DFT results

With r2SCAN, we obtain for Pd-site Au (Au<sub>Pd</sub>) in PdF<sub>4</sub> (space group I4<sub>1</sub>md, No. 109) (1 out of 8) a net spin moment of the cell of 1 μB and a largest spin moment on one atom of 0.391 μB. Calculations on Ta substituting for Al in AlSb (space group F-43m) (1 in 27) with AM05 yield a net spin moment of the cell of 2 μB and a largest spin moment on one atom of 1.578 μB. With r2SCAN, we obtain for a neutral Mn interstitial in MnSb2O6 (space group P-31m) (27-atom cell) a net spin moment of the cell of 20 μB and a largest spin moment on one atom of 4.303 μB. With r2SCAN, we obtain for Au substituting for Zn in ZnCrPO5 (space group P-1) (1 in 4) a net spin moment of the cell of 1 μB and a largest spin moment on one atom of 2.455 μB. Calculations on Sr-site Rb (Rb<sub>Sr</sub>) in ordered Sr<sub>0.25</sub>Ca<sub>0.75</sub>O (space group Pm-3m, No. 221) (1 out of 8) with optB88-vdW yield a net spin moment of the cell of 1 μB and a largest spin moment on one atom of 0.154 μB. With LDA, we obtain for a neutral Br interstitial (Br<sub>i</sub>) in NbCl<sub>3</sub>Br (space group C2/m, No. 12) (30-atom simulation cell) a net spin moment of the cell of 1 μB and a largest spin moment on one atom of 0.335 μB. With rSCAN, we obtain for Te substituting for Br (site 2 of 2) in K2SrSnBr6 (space group R3) (16.7% Te) (remark: doubtful: the moment doesn't fit the electron count, so bands are partly filled on this k-mesh) a net spin moment of the cell of 0.500 μB and a largest spin moment on one atom of 0.214 μB. With HSE06, we obtain for a neutral vacancy on the Fr sublattice (V<sub>Fr</sub>) in FrRb<sub>2</sub>Ag<sub>3</sub>Sb<sub>2</sub> (space group R-3m, No. 166) (32-atom simulation cell) (remark: doubtful) a net spin moment of the cell of 1 μB. Calculations on a neutral Tl antisite on the I site (Tl<sub>I</sub>) in a sheet of AcTlI (24-atom simulation cell) with BEEF-vdW yield a net spin moment of the cell of 2 μB. With r2SCAN, we obtain for O-site H (H<sub>O</sub>) (site 3 of 7) in Al<sub>2</sub>Ti<sub>2</sub>GeO<sub>9</sub> (space group C2/m, No. 12) (1 out of 18) (remark: doubtful) a net spin moment of the cell of 0.500 μB and a largest spin moment on one atom of 0.146 μB. Calculations on a neutral vacancy on the Cd sublattice (V<sub>Cd</sub>) in ordered Cd<sub>0.5</sub>Zn<sub>0.5</sub>S (space group P-4m2, No. 115) (32-atom simulation cell) with r2SCAN (remark: doubtful: the moment doesn't fit the electron count, so bands are partly filled on this k-mesh) yield a net spin moment of the cell of 0.574 μB and a largest spin moment on one atom of 0.078 μB. With MVS, we obtain for I-site S (S<sub>I</sub>) in SrAcO<sub>2</sub>I (space group I4mm, No. 107) (1 out of 5) a net spin moment of the cell of 0.996 μB and a largest spin moment on one atom of 0.469 μB.